Computed values

| crystal | space group | system | functional | remark | result |
|---|---|---|---|---|---|
| SnGe | P63mc | - | GFN1-xTB (tight binding) | - | total-energy difference E − E_P3m1 -22.57 meV per atom |
| Ba3Zr2O7 | I4/mmm | - | GGA-PBEsol | - | average volume per atom 16 Å³ per atom |
| rock-salt AgF | Fm-3m | - | DFT-LDA | - | average Fermi velocity 2.134 10⁵ m/s |
| TiGa₂SrO₆ | R32 | cell parameters taken from SrAl₂TiO₆ | DFT-LDA | doubtful | hole conductivity effective mass (directional harmonic mean) 1.925 m0 |